formula	system	theory	remark	result
α-cristobalite SiO2(101) with 4.9 F per nm²	ligand transfer F* + SiCl2(CH3)2 → Cl* + SiFCl(CH3)2, which hands Cl to a top Si atom (originally bonded to 3 O and 1 F), 1.63 nm² cell	transition-state theory on r2SCAN+rVV10	this method missed its lab check on barriers	log10 of the rate of crossing the barrier in s⁻¹ (from the gas at 1 Torr, per free site, 150 °C) -18.3; log10 of the rate of crossing the barrier in s⁻¹ (from the gas at 1 Torr, per free site, 250 °C) -14.7; log10 of the rate of crossing the barrier in s⁻¹ (from the gas at 1 Torr, per free site, 350 °C) -12.2; log10 of the rate constant of crossing the barrier in s⁻¹ (from the adsorbed state, 150 °C) -11.0; log10 of the rate constant of crossing the barrier in s⁻¹ (from the adsorbed state, 250 °C) -6.7; log10 of the rate constant of crossing the barrier in s⁻¹ (from the adsorbed state, 350 °C) -3.7
mono-H-terminated Si(100)-(2×1) (one H bonded to each dimer atom)	etch step (*Si)2(*SiH)SiF + HCl(g) → (*Si)(*SiH)SiClF + *SiH (HCl breaking the Si-Si back bond), periodic surface cell, 1.18 nm² in area	transition-state theory on r2SCAN+rVV10	this method missed its lab check on barriers	log10 of the rate of crossing the barrier in s⁻¹ (from the gas at 1 Torr, per free site, 25 °C) -14.4; log10 of the rate of crossing the barrier in s⁻¹ (from the gas at 1 Torr, per free site, 250 °C) -6.9; log10 of the rate of crossing the barrier in s⁻¹ (from the gas at 1 Torr, per free site, 600 °C) -2.8; log10 of the rate constant of crossing the barrier in s⁻¹ (from the adsorbed state, 25 °C) -8.8; log10 of the rate constant of crossing the barrier in s⁻¹ (from the adsorbed state, 250 °C) 0.2